Computed values

1. CaTiPd2 (P4/mmm), on the lattice of CaTiNi2: PBEsol+SOC electronic DOS in a window of about ±0.2 eV centered on the Fermi energy 0.910 states/eV per atom
2. cadmium cobalt oxide (CdCo3O4) (#160): PBEsol+U (remark: not the ground state) electronic DOS in a window of about ±0.2 eV centered on the Fermi energy 0.042 states/eV per atom, near-EF spin polarization 83.69 %, maximum local spin moment 2.685 μ_B
3. Ta3CN2 (#38): PBEsol electronic DOS in a window of about ±0.2 eV centered on the Fermi energy 0.222 states/eV per atom
4. zirconium cobalt arsenide (Zr2CoAs4) (#115): OFR2 electronic DOS in a window of about ±0.2 eV centered on the Fermi energy 0.600 states/eV per atom
5. lanthanum indium silicide (LaInSi2) (#164): r2SCAN electronic DOS in a window of about ±0.2 eV centered on the Fermi energy 0.266 states/eV per atom
6. intermetallic Mo4VRu (#123): HSE12s electronic DOS in a window of about ±0.2 eV centered on the Fermi energy 0.618 states/eV per atom
7. Hg4SSeTe2 (#166), under 1.5 GPa pressure: HSE06 electronic DOS in a window of about ±0.2 eV centered on the Fermi energy 0.439 states/eV per atom
8. intermetallic ScPt2Cd (#119): LDA electronic DOS in a window of about ±0.2 eV centered on the Fermi energy 0.351 states/eV per atom, average vF 5.562 10⁵ m/s
9. zirconium tantalum carbide (ZrTa2C) (#65), (001) in-plane biaxial strain of +2%: r2SCAN+SOC electronic DOS in a window of about ±0.2 eV centered on the Fermi energy 0.591 states/eV per atom, average vF 3.481 10⁵ m/s, E(ε) − E(0) 17.13 meV atom⁻¹, ⟨σ∥⟩ (tension positive) 8.111 GPa
10. copper scandium indium nitride (CuSc2InN) (#123): rev-vdW-DF2 electronic DOS in a window of about ±0.2 eV centered on the Fermi energy 0.490 states/eV per atom
11. Be (beryllium) (#194), +5.4% shear, axes [0001] and [11-20]: revTPSS electronic DOS in a window of about ±0.2 eV centered on the Fermi energy 0.070 states/eV per atom, direction-averaged ωp 5.814 eV, ρ0λ averaged over transport directions 18.54 10⁻¹⁶ Ω m², E(ε) − E(0) 12.48 meV atom⁻¹, shear stress τ 9.290 GPa
12. ordered Mg0.5Cd0.5Pd (#225): MVS electronic DOS in a window of about ±0.2 eV centered on the Fermi energy 0.390 states/eV per atom, average vF 8.609 10⁵ m/s